DFT results

Formula; Case; Method; Remark; Result
amorphous SiO2 surface bearing 4.1 OH groups per nm²; "reaction O-H* + HfCp(NMe2)3 → O-Hf(C5H5)(NMe2)2* + HNMe2 (HfCp(NMe2)3 = (cyclopentadienyl)tris(dimethylamido)hafnium) at a full inhibitor layer of 2,2,6,6-tetramethyl-3,5-heptanedione (enol) (bound by Hthd + OH* → C11H19O2* + H2O; 1.4 per nm²), 1.45 nm² cell"; r2SCAN+rVV10; "one patch of a glass that a learned potential made; the reference layer relaxed to a lower form; the slab has a lower form"; "Bader charge on the reacting O atom in the transition state -1.59 e; Bader charge on the reacting H atom in the transition state 0.48 e; Bader charge on the reacting Hf atom in the transition state 2.36 e; Bader charge on the reacting N atom in the transition state -1.23 e"
the reaction CH3CHO* → CH3CO* + H* on Ir(111); -; optB88-vdW//rev-vdW-DF2; "the same calculation in rev-vdW-DF2 missed its lab check; the saddle is mainly another motion than the bond's breaking"; "Ea from the adsorbed reactant 0.15 eV; TS energy vs. gas-phase reactant -0.75 eV"